Simulation summary

crystal  symmetry  case  method  remark  result
AlAs2In2N(100) slab  I-4m2, No. 119  4.0 Å slab  HSE06  -  ionization energy 5.13 eV
Mg5LaAg4  P4/mmm  -  PET-MAD-S 1.6 (machine-learned potential)  -  volume 20.2 Å³ per atom
Sc3RhAu2  P4/mmm  -  r²SCAN+SOC  -  formation energy -0.95 eV per atom
InPtRh2  I4/mmm, No. 139  Cd_In, sublattice concentration 1/8  r²SCAN+rVV10+SOC  doubtful: it includes the strain energy of another functional's geometry  substitution energy 0.84 eV
GeSeSn2Te2  P3m1, No. 156  Sn_Te^{×} (site 3 of 4), 48-atom simulation cell, with respect to the elemental phases  r2SCAN  doubtful  formation energy 1.50 eV
BeZn3S4  P-43m  -  PBEsol  -  highest zone-centre vibration of the computed cell 505.7 cm⁻¹; Poisson's ratio (Hill average) 0.291; longitudinal speed of sound in a polycrystal 5.937 km/s; transverse speed of sound in a polycrystal 3.220 km/s; elastic Debye temperature 409.4 K
As2FeO  Pmc2_1, No. 26  -  r²SCAN+rVV10  -  largest spin moment on one atom 3.182 μB
CaGe2P2  R-3m, No. 166  -  r²SCAN+rVV10  -  lattice constant a 3.811 Å; lattice constant c 24.35 Å